First-principles data

r²SCAN+rVV10 run on uncovered amorphous HfO2 surface, etch step *HfBr3 + HBr(g) → *HfBr3-Br + H (on 1 O), where Br is shared with Hf and Hf (HBr splitting its H-Br bond; once the site has reacted with 3 HBr), surface unit cell of 1.19 nm² (remark: not checked against measurements; a higher saddle may lie on the way; a lower path may exist; a surface atom is also pulled from its site; one patch of a glass that a learned potential made; other bonds change too; the product isn't quite the equation's; the saddle covers only a later part of the step; the saddle covers only part of the step; the saddle may be that of another motion) finished: Ea,rev = 0.80 eV
RPBE//rev-vdW-DF2 run on reaction Hf(N(CH3)2)3(NH)* → Hf(N(CH3)2)2(NH)* + N(CH3)2* on Hf/N-terminated HfN(100) (remark: this method puts whole depositions too far uphill) finished: surface reaction energy ΔE, each adsorbate in its own cell = 0.55 eV
r²SCAN+rVV10 run on hydroxylated α-Al2O3(0001) surface with 15.3 nm⁻² of bridging OH, reaction O-H* + (O)2InMe* → (O)3In* + CH4 (later ligand exchange; following O-H* + InMe3 → O-InMe2* + CH4 and then O-H* + O-InMe2* → (O)2InMe* + CH4; the grafted In is bonded to two O and one OH of the surface), 1.37 nm² surface cell (remark: charges from the smooth valence density) finished: net Bader charge of the reacting O at the TS = -1.45 e, net Bader charge of the reacting H at the TS = 0.42 e, net Bader charge of the reacting In at the TS = 1.82 e, net Bader charge of the reacting C at the TS = -0.46 e
HSE06 at r²SCAN's lattice run on zinc-blende GaSb (F-43m), Be on Ga's site next to a vacancy of Sb, charge +2, C3v symmetry finished: average Be–Sb bond length (3 bonds of the defect Be, 64-site supercell, single k-point) = 2.410 Å
harmonic transition-state theory on RPBE//rev-vdW-DF2 run on Cl loss from SiH2Cl2* to give SiH2Cl* and Cl* on the Si-terminated (112) facet of tetragonal-phase WSi2 already carrying 6.4 Br adatoms per nm², 1.24 nm² surface supercell (remark: the surface itself rearranges; an adsorbed state may be short-lived; the layer has a lower arrangement that the search missed; the reactant is unbound in this method, so this means little) finished: log10(k1/s⁻¹), forward step, T = 200 °C = -18.9, log10(k1/s⁻¹), forward step, T = 300 °C = -13.6, log10(k1/s⁻¹), forward step, T = 400 °C = -9.9
r²SCAN with a full core hole run on amorphous In-Ga-Zn oxide (In:Ga:Zn = 4:1:1), O atom (neighbours Ga at 1.95 Å (which has 5 O), In at 2.14 Å (5 O), In at 2.16 Å (6 O), In at 2.20 Å (6 O)), defect-free, quenched sample 5, 1 eV broadening, energy scale calibrated to ZnO's measured peak (remark: not checked against measurements; a learned potential made the glass) finished: O K-edge absorption cross section at the 1st of 2 peaks = 1.06 Mb, O K-edge absorption cross section at the 2nd of 2 peaks = 0.93 Mb
r²SCAN+rVV10 run on clean (110)-oriented AlAs, band of the skeletal bend at C bonded to As and three C (mixed with the rock of CH3 bonded to C; the lower in wavenumber of 2 such; 2 modes per cell) at the reacting site after the step AsH2C(CH3)3(g) → AsHC(CH3)3* + H* (at two bonded surface atoms (bare Al and bare As)), 1.4 nm² supercell (remark: the product may have lower forms) finished: weight of the assigned motion in the band = 64 %
rev-vdW-DF2 run on reaction 19/16 Mo5Si3(s) + MoF5(g) → 37/16 Mo3Si(s) + 5/4 SiF4(g) (remark: this method missed its lab check, putting depositions too far uphill) finished: reaction energy without zero-point or thermal corrections = -4.81 eV, ΔG at 200 °C with each gas at 1 bar = -4.66 eV, ΔG at 300 °C with each gas at 1 bar = -4.64 eV, ΔG at 400 °C with each gas at 1 bar = -4.61 eV
TASK on r²SCAN geometries run on AlP (F-43m) with Zn on 1.56% of the Al sites (3.8×10²⁰ cm⁻³), periodic array of neutral dopants, at the undoped r2SCAN lattice, no spin-orbit coupling (remark: not checked against measurements) finished: p/NA = 1
HSE06 run on Si vacancy with 3 added H atoms near the Si4O5N2/Si(001) interface, depth in Si = 1.0 Å, relative to interface 1 (remark: one site in one model) finished: net spin magnetic moment in charge state +1 = 0.00 Bohr magnetons
HSE06 run on hafnon (HfSiO4), substitutional Mn impurity at the Hf site (MnHf), charge -2, spin 5/2, about D2d symmetry, nucleus: O with 1 Si at 1.60 Å, 1 Hf at 2.03 Å and 1 Mn at 2.42 Å, 2.42 Å from the atom with the most spin, mean of 4 alike finished: ¹⁷O hyperfine coupling (Axx + Ayy + Azz)/3 = -4.63 MHz, anisotropic ¹⁷O hyperfine coupling constant b (A∥ = a + 2b) = -1.14 MHz, CQ(¹⁷O) = -3.53 MHz, η_EFG = 0.01, Voronoi atomic spin population ρ = 0.028 electrons, site-projected net spin of s character (PAW sphere) = 0.003 electrons
r²SCAN run on a-In–Ga–Zn–O with cation ratio In:Ga:Zn = 1:3:2, Ga atom (bonded to 4 O; 3.10 Å from the defect) at interstitial H (charge -1; as a hydroxyl; nearest metals Ga at 2.3 Å, Zn at 2.4 Å, Zn at 2.7 Å, In at 2.8 Å and Ga at 2.8 Å) (remark: such values missed their lab check; a learned potential made the glass; metals trap two of the electrons, and in HSE06 such forms are almost never as stable as charge +1; includes a lasting rearrangement of the glass) finished: gallium-71 quadrupolar coupling C_Q = 11.5 MHz, quadrupolar asymmetry = 0.84